Calculated properties

Ca2V(PO4)(P2O7) (P21/c) / r2SCAN+U / conduction-band effective mass 47.00 m_0